Computed values

## trigonal SnPtS₄ (P-3m1, #164), -1% biaxial strain in the (0001) plane
hybrid DFT (HSE06) results
calculated E_g: 1.4 eV

## Ru4GeSi (P-6m2)
DFT (r2SCAN) results
DOS near E_F (about ±0.2 eV): 0.865 states/eV per atom
spin polarisation near the Fermi level: -48.21 %
maximum site-projected spin moment: 1.086 μB